crystal  space group  case  method  remark  result
trigonal ScMgTmCS2  P3m1  -  r2SCAN  -  V/N 17 Å3/atom
monoclinic GaTa3Ge5(201)  C2  -  r2SCAN  -  E_vac − EF 4.3 eV
hexagonal Ta5CN4  P-6m2  -  r2SCAN  -  bulk modulus K 346 GPa
trigonal HgGeTe  P3m1  -  r²SCAN+rVV10  -  ΔHf 0.0 eV atom⁻¹
orthorhombic SrCaC2O6(001)  Pmc21  -  r2SCAN  may be polar  surface energy σ 0.9 J/m2
monoclinic Pd4CaBaSi4(021)  C2  -  r2SCAN  -  surface energy σ 1.0 J/m2
Sr2HfZrS6  P21/c  -  HSE06  -  calculated band gap 2.1 eV
GaAlTe2  R3m  -  HSE06+D3  -  calculated band gap 1.0 eV
rhombohedral Nb4Ag3O12  R3  -  r2SCAN  -  total magnetic moment per atom 0.1 μB/atom
orthorhombic Ti2Ge3As(010)  Cmcm  -  r2SCAN  -  E_vac − EF 5.1 eV
hexagonal Ti2Hf(11-22)  P6/mmm  -  r2SCAN  -  surface energy σ 2.1 J/m2
LaCdAsSe  P3m1  (01-11) surface  r²SCAN+rVV10  may be polar  surface energy σ 0.7 J/m2
monoclinic Ba8Ge19WSi12O72  Pm  -  r2SCAN  -  V/N 14 Å3/atom
orthorhombic Cd6ZnS7HCl  Pmn21  -  HSE06  -  calculated lowest direct bandgap 2.40 eV; calculated SOC-corrected band gap 2.39 eV
monoclinic sodium disilicate  P2/c  -  HSE06  -  calculated band gap 6.3 eV
TlCd2O2(BO3)  Pbam  -  HSE06  -  calculated lowest direct bandgap 1.85 eV; calculated SOC-corrected band gap 1.84 eV